tetragonal KInTe2 (#140), (101) facet, 5.7 Å thick by AM05 → E_vac − E_CBM 2.38 eV